Within DFT (r2SCAN), Pb4Mg2Se5Te [P-3m1] is found to have an atomic volume of 27.4 A^3/atom.

Within PBEsol+DMFT, Fe2Mn [P-3m1] is found to have a maximum dynamically screened moment of a d shell in the paramagnetic state of 1.522 Bohr magnetons and a largest instantaneous d-electron local moment of 2.466 Bohr magnetons.

Within mTASK, Au8Zn2Al [C2/m] (-3% biaxial strain in the (100) plane) is found to have a density of electronic states g(E) within roughly 0.4 eV on either side of the Fermi level of 0.236 states/eV per atom.

C32H22CuN8O4S4 [P1] was studied in rVV10+SOC, where its net magnetization equals 0.01 μB/atom.

Within HSE06+D3, InSe [C2/m] (+2% [100] uniaxial strain) (remark: doubtful: the k-points may have missed a band edge, or a crossing of bands) is found to have a calculated minimum vertical band gap of 2.026 eV. Measurements on unstrained InSe (layered) find a smallest direct gap of 1.42 eV (optical).

Mg2In3MnS8 [R-3m] (pressurized to 1 GPa) was studied in DFT (r2SCAN), where its net magnetization equals 0.29 μB/atom.

Within DFT (r2SCAN), Mn2Pb3Se3Te2 [R-3m] is found to have an atomic volume of 27.5 A^3/atom.

BaMg6Ag4 [P-6m2] was studied in MACE-MPA-0 (machine-learned potential), where its atomic volume equals 23.3 A^3/atom.

Within r2SCAN+rVV10, MnTe2 [Cmce] is found to have a calculated band gap Eg of 0.00 eV.

Sc3VRu4 [R-3m] (+0.75% equibiaxial strain in (0001)) was studied in PET-OMat-S (machine-learned potential), where its atomic volume equals 15.8 A^3/atom.

IrNi3Ag6Al2 [P3m1] (on the lattice of IrNi3Cu6Al2) was studied in AM05, where its density of electronic states g(E) within roughly 0.4 eV on either side of the Fermi level equals 0.446 states/eV per atom.

Within SevenNet-0 (machine-learned potential), Ga6N4PAs [P3m1] (remark: doubtful: it relaxed to a cell whose proportions differ from the given one's by over 8%) is found to have a lowest zone-center optical phonon frequency (negative if imaginary) of 39.98 1/cm.

Within DFT-PBEsol, MgCd2Te3 [Cc] (-0.5% [010] uniaxial strain) is found to have an electron effective mass of 0.10 m_e.

Ga4GeSb2Te [Fmm2] (Fmm2 order) was studied in DFT-PBEsol, where its configurational energy (I-42m ordering taken as zero) equals 9.648 meV per atom.

ZrTa2Fe3 [P4/mmm] was studied in rev-vdW-DF2+SOC, where its density of electronic states g(E) within roughly 0.2 eV on either side of the Fermi level equals 0.807 states/eV per atom, its max. atomic spin moment ms equals 0.841 Bohr magnetons and its max. abs. orbital moment on a single atom equals 0.026 Bohr magnetons.

Within DFT-PBEsol, Mn3Ag2 [I4/mmm] (remark: doubtful; without LO-TO splitting) is found to have a highest optical phonon frequency at Γ of 230 1/cm.

Within DFT-PBEsol, GaP [R-3m] (under +4.5% shear between [11-20] and [1-100]) is found to have a mean nearest-neighbor separation of 2.277 Å, a shortest center-to-vertex distance in the P coordination polyhedron of 2.203 Å and a distance from P to its farthest first-shell neighbor of 2.388 Å.

Within DFT-PBEsol, Sc3O [P63/mcm] is found to have a lowest zone-center optical phonon frequency (negative if imaginary) of 165.3 1/cm.

Rb2K2AgAuP2 [Pm] (+0.75% equibiaxial strain in (010)) was studied in DFT (r2SCAN), where its E_strain equals 0.458 meV per atom and its average in-plane stress (tensile positive) equals 0.345 GPa.

NiSe2 [P63mc] was studied in HSE06+D3(BJ), where its incompressibility equals 73 GPa.

HfMn2Ga5 [I4/mmm] (↑↓↑↓ spin stacking of (110) planes) was studied in DFT (r2SCAN), where its density of electronic states g(E) within roughly 0.4 eV on either side of the Fermi level equals 0.405 states/eV per atom, its max. atomic spin moment ms equals 3.416 Bohr magnetons and its total energy relative to the ferromagnetically initialized calculation equals 142.8 meV per Mn atom.

Cd2Zn2Hg2S3Se3 [P1] (P1 ordered phase, 56% dissimilar pairs) was studied in Stillinger-Weber (force field), where its configurational energy (Cm ordering taken as zero) equals -0.214 meV per atom.

Co2Si [P63/mmc] was studied in DFT-PBEsol, where its density of electronic states g(E) within roughly 0.2 eV on either side of the Fermi level equals 0.886 states/eV per atom.

UCoGa5 [P4/mmm] (+3% uniaxial strain along [001]) was studied in DFT (r2SCAN), where its avg. transverse strain εT equals -0.773 %.